Calculated properties

Calculations on Cs₂K₂ZnSb₂ [R3̄m] with SevenNet-0 (machine-learned potential) (remark: without LO-TO splitting) yield an ω_max(Γ) of 240 1/cm.